DFT results

Crystal	Symmetry	System	Method	Remark	Result
NbW3C4	Fmm2	-	DFT (LDA)	doubtful: it includes the strain energy of another functional's geometry	energy of mixing from WC and NbC in the P-6m2 structure 1.873 meV/atom
tetragonal TiTa2Ru4Al(110)	#123	10.9 Å thick film	r²SCAN+SOC	-	density of states within about 0.2 eV of the Fermi level 0.438 states/eV per atom